Task: estimate the DFT-HSE06 result for a (100) film of InAg4Au (slab thickness of about 13 Å, indexed in the ordered cell, Ag atoms nearest the surface replaced with Pd).
Answer: calculated band gap 0.00 eV

Q: What does DFT-HSE06 give for Ag5Pt(110) (P4/mmm) (4.0 Å thick film)?
A: The calculated band gap is 0.00 eV.

Q: What does DFT-HSE06 give for Zn2Sc2O5(10-10) (P-3m1) (11.0 Å thick film)?
A: The calculated band gap is 3.46 eV.

Task: estimate the DFT-HSE06 result for Zn2Ca2PS2Cl (Imm2).
Answer: calculated band gap 1.58 eV